Calculated properties

1. scandium indium oxide (ScInO3) [P3m1], periodic 1/1 multilayer: PBEsol (remark: doubtful) hole mass (harmonic mean over directions) 1.238 m_e
2. ZrSeTe, sheet, two layers, turned 180°, Se over Zr: r2SCAN density of states within about 0.2 eV of the Fermi level 0.189 states/eV per atom
3. LaYAl2O6 [R32], 1 + 1 superlattice: SevenNet-0 (machine-learned potential) highest zone-centre vibration of the computed cell 728.3 cm⁻¹
4. In4N2SbAs [Pmm2], periodic 2/2 multilayer: PBEsol density 6.353 g/cm³, mean distance to the nearest neighbour 2.346 Å, lattice constant a 3.876 Å, lattice constant b 15.87 Å, lattice constant c 5.813 Å, mean distance from Sb to its 4 nearest neighbours 2.767 Å
5. lanthanum yttrium germanide (LaYGe4) [P6/mmm], periodic 1/1 multilayer: rSCAN density of states within about 0.4 eV of the Fermi level 0.474 states/eV per atom
6. PtSeTe, isolated sheet, 2L, parallel, top-layer Te over bottom-layer Se: PBE+D3(BJ) lattice constant a 3.848 Å, mean distance to the nearest neighbour 2.596 Å, height between the outermost atoms 9.056 Å, spacing of the two layers' centres 6.328 Å
7. Mo2TiHfCN3 [P3m1], periodic 1/1 multilayer: PBEsol formation energy -0.8 eV per atom
8. NiCuIn [P3m1]: PET-OMat-S (machine-learned potential) elastic constant C44 43.19 GPa, highest zone-centre vibration of the computed cell 228.5 cm⁻¹
9. La4BiSbO4 [P4/mmm], 1 + 1 superlattice: MACE-MPA-0 (machine-learned potential) bulk modulus 70 GPa
10. cobalt iodide (CoI2), isolated sheet: LDA density of states within about 0.2 eV of the Fermi level 0.909 states/eV per atom, spin polarisation near the Fermi level 92.74 %, largest spin moment on one atom 0.838 μB
11. CdSiSeTe2, sheet: LDA (remark: doubtful) density of states within about 0.2 eV of the Fermi level 0.377 states/eV per atom
12. Al2SeS, isolated sheet, 2L, parallel, top-layer Se over bottom-layer S: PW91 (remark: doubtful) ionization potential 6.0 eV
13. Ga2Al2P2AsSb [P-4], periodic 2/2 multilayer: PET-OMat-S (machine-learned potential) shear modulus (Hill average) 39.80 GPa, Young's modulus (Hill average) 99.04 GPa, Poisson's ratio (Hill average) 0.244, Vickers hardness (empirical estimate) 6.009 GPa, longitudinal speed of sound in a polycrystal 5.438 km/s, transverse speed of sound in a polycrystal 3.163 km/s
14. Mg3AsP [Cmme], periodic 1/1 multilayer: PBEsol mean distance from P to its 6 nearest neighbours 2.595 Å
15. magnesium zinc cadmium telluride (Mg2ZnCdTe4) [P-4m2], periodic 1/1 multilayer: PBE formation energy -0.6 eV per atom
16. K2SeBr3Cl3 [R3m], 1 + 1 superlattice: PBE (remark: doubtful) hole mass (harmonic mean over directions) 1.476 m_e
17. GaInPAs [Pmm2], periodic 1/1 multilayer: BLYP volume 27 Å³ per atom
18. ScTlSeS [P2/m], 1 + 1 superlattice: PET-OMat-S (machine-learned potential) volume 25 Å³ per atom
19. Sn2WZrSe4S4 [C2/m], periodic 1/1 multilayer: LDA formation energy -0.7 eV per atom
20. intermetallic MnFe3Ni3Co [Pmm2], periodic 2/2 multilayer: PBEsol mean distance from Ni to its 8 nearest neighbours 2.422 Å
21. WVGe2Si2 [Cmmm]: PET-OMat-S (machine-learned potential) volume 14 Å³ per atom
22. MnBi2Te4, sheet, two layers, parallel, Te over Te: r²SCAN+rVV10 electron affinity 4.0 eV
23. Ce2TeI2, sheet, two layers, parallel, I over Ce: PBE+D3(BJ) work function 3.8 eV
24. In2AlGaN4 [I-4], 1 + 1 superlattice: PBEsol computed band gap 0.8 eV